DFT results

Q: What does r2SCAN+rVV10 give for a film of CdSiAs2 (110) on Ge (110)?
A: The W_sep is 1.88 J/m^2, the distance between the closest film and substrate atoms is 2.42 Å and the interface dipole is -0.24 eV.

Task: estimate the r2SCAN+rVV10 result for a film of BaS (100) on Ga2Se3 (010).
Answer: W_sep 0.55 J/m^2, shortest nearest-neighbor distance across the interface 2.24 Å and interface dipole -1.71 eV

Task: estimate the r2SCAN+rVV10 result for a film of Ti3AlN (111) on La2GeI2 (0001) (remark: this method failed a lab check: work of separation).
Answer: W_sep 0.58 J/m^2

Task: estimate the r2SCAN+rVV10 result for a film of Ta5Ge3 (101) on PtCoO2 (0001).
Answer: W_sep 6.34 J/m^2, shortest nearest-neighbor distance across the interface 2.50 Å and work function difference (Ta5Ge3 minus PtCoO2) -1.25 eV

Task: estimate the r2SCAN+rVV10 result for CuZn(110) on Ta-ended TaN(10−12) (tungsten carbide structure).
Answer: W_sep 3.40 J/m^2, adhesion energy W_ad (capped at twice the metal's surface energy) 3.23 J/m^2, Young contact angle θ_Y 0 degrees and metal–substrate distance 1.78 Å

Task: estimate the r2SCAN+rVV10 result for a film of AlGaN2 (100) [wurtzite (11-20)] on BeTe (110).
Answer: W_sep 1.03 J/m^2, shortest nearest-neighbor distance across the interface 1.60 Å and interface dipole -0.40 eV

Task: estimate the r2SCAN+rVV10 result for a film of Nb2B3 (010) on CrN (100) (remark: this method failed a lab check: work of separation).
Answer: W_sep 4.03 J/m^2

Q: What does r2SCAN+rVV10 give for P63/mmc SrIn2P2(0001) on R-3c AlF3(01-12)?
A: The W_sep is 0.82 J/m^2, the shortest nearest-neighbor distance across the interface is 2.16 Å and the interface dipole is -1.75 eV.

Task: estimate the r2SCAN+rVV10 result for F-43m ZnTe(110) on Pm-3m LaAlO3(110).
Answer: W_sep 0.47 J/m^2, shortest nearest-neighbor distance across the interface 1.95 Å and interface dipole 0.52 eV

Q: What does r2SCAN+rVV10 give for W(110) on NbC(110) (rock salt structure)?
A: The W_sep is 5.22 J/m^2, the adhesion energy W_ad (capped at twice the metal's surface energy) is 5.22 J/m^2, the Young contact angle θ_Y is 71 degrees and the metal–substrate distance is 1.88 Å.

Task: estimate the r2SCAN+rVV10 result for a film of Ni2Si (001) on YB6 (110).
Answer: W_sep 3.19 J/m^2, shortest nearest-neighbor distance across the interface 1.99 Å and work function difference (Ni2Si minus YB6) -0.96 eV

Task: estimate the r2SCAN+rVV10 result for a film of BaF2 (110) on Mg3NF3 (100).
Answer: W_sep 1.16 J/m^2, shortest nearest-neighbor distance across the interface 1.99 Å and interface dipole -1.01 eV

Task: estimate the r2SCAN+rVV10 result for the Mo (110)/Sr-terminated SrMoO3 (001) interface.
Answer: W_sep 1.29 J/m^2, adhesion energy W_ad (capped at twice the metal's surface energy) 1.29 J/m^2, Young contact angle θ_Y 128 degrees and metal–substrate distance 2.40 Å

Task: estimate the r2SCAN+rVV10 result for a film of WN (0001) on Ca2Ta2O7 (110) (remark: this method failed a lab check: work of separation).
Answer: W_sep 1.41 J/m^2

Task: estimate the r2SCAN+rVV10 result for a film of TaB2 (0001) on 4H SiC (0001)A (remark: this method failed a lab check: work of separation).
Answer: W_sep 5.48 J/m^2

Task: estimate the r2SCAN+rVV10 result for a film of Mo (110) on SrMg2Sb2 (0001) (remark: this method failed a lab check: work of separation).
Answer: W_sep 1.83 J/m^2